Y4Te3Se2S2 (C2)
functional: HSE
remark: doubtful: it includes the strain energy of another functional's geometry
mixing energy relative to Y4Te3S4 and Y4Te3Se4 in the C2/m structure: 12.38 meV per atom

Y4Te3Se3S (C2)
functional: HSE
remark: doubtful: it includes the strain energy of another functional's geometry
mixing energy relative to Y4Te3S4 and Y4Te3Se4 in the C2/m structure: 6.372 meV per atom